Computed values

NbWS3Se (P3m1); GFN1-xTB (tight binding) (remark: without LO-TO splitting); highest phonon wavenumber at q = 0 (without LO–TO splitting) 433 cm^-1
Ba5Ge3H (I4/mcm); PBE+D3(BJ) (remark: without LO-TO splitting); highest phonon wavenumber at q = 0 (without LO–TO splitting) 748 cm^-1
CaBe2CS (P3m1), +2.4% biaxial strain in the (0001) plane; SevenNet-l3i5 (machine-learned potential) (remark: without LO-TO splitting); highest phonon wavenumber at q = 0 (without LO–TO splitting) 841 cm^-1
Ge2NBr, sheet; PBE (remark: without LO-TO splitting); highest phonon wavenumber at q = 0 (without LO–TO splitting) 640 cm^-1
Ag2Mn2AsSb (P4mm); PET-OMat-S (machine-learned potential) (remark: without LO-TO splitting); highest phonon wavenumber at q = 0 (without LO–TO splitting) 175 cm^-1
As2SeTe2 (R-3m); PET-OMat-S+D3(BJ) (machine-learned potential) (remark: without LO-TO splitting); highest phonon wavenumber at q = 0 (without LO–TO splitting) 229 cm^-1
CaPbSn2O6 (Pmm2); SevenNet-l3i5 (machine-learned potential) (remark: without LO-TO splitting); highest phonon wavenumber at q = 0 (without LO–TO splitting) 711 cm^-1
ordered Ge0.25Si0.75O2 (C2); rigid-ion Morse (force field) (remark: without LO-TO splitting); highest phonon wavenumber at q = 0 (without LO–TO splitting) 1083 cm^-1